Calculated properties

## hydroxylated (-111) surface of monoclinic HfO₂ with terminal and bridging OH coverages of 2.3 and 2.3 nm⁻², respectively, tricarbonyl(2,3-dimethylbutadiene)ruthenium adsorbed, 1.31 nm² supercell
HSE06-D3(BJ)//r²SCAN+rVV10 results
remark: not checked against measurements
molecular adsorption energy (negative if bound): -1.12 eV